Computed values

SrAu2(SO4)4 in C2/c by r2SCAN+rVV10 => volume 15 Å³ per atom
Li2ReO3 in R-3c by DFT (r2SCAN) => calculated least direct gap 1.56 eV
A15 Mo3Sn in Pm-3n by DFT (r2SCAN) => volume 17 Å³ per atom
SrBe2N2 in I4/mcm by DD-r2SCANH with spin-orbit coupling => excess of the least direct gap over the band gap by DD-r2SCANH 0.12 eV